Computed values

ZnSiO3 [C2/m] by HSE -> calculated band-gap energy 4.84 eV